Computed values

Calculations on Hf3S4Se2 (P-3m1, no. 164) with SevenNet-0+D3(BJ) (machine-learned potential) yield an E_form of -1.59 eV atom⁻¹.

With PET-MAD-S 1.6 (machine-learned potential), we obtain for RbScF4 (P4/mbm, no. 127) an E_form of -3.90 eV atom⁻¹.

Calculations on α-Ti (P63/mmc) with DFT-r2SCAN yield a N(E) within ~0.2 eV of EF of 0.867 states/eV per atom and an average Fermi velocity of 3.250 10⁵ m/s.

Calculations on BaAg2As2 (I4/mmm, no. 139) with DFT-PBE yield a D(EF) of 0.437 states/eV per atom.

Calculations on NaLiS2 (P3m1) with DFT-PBE yield an average volume per atom of 19.9 Å³/atom.

Calculations on TiWNb3Ru5 (Pm, no. 6) with DFT-PBEsol yield a N(E) within ~0.2 eV of EF of 0.669 states/eV per atom.

With PBE+D3(BJ), we obtain for Al4TeSe2S (R3m) (remark: without LO-TO splitting) a top zone-centre optical mode of 460 cm⁻¹.

Calculations on Sn2Ge2TeO (P4mm) with DFT-PBE yield an E_form of -0.01 eV atom⁻¹.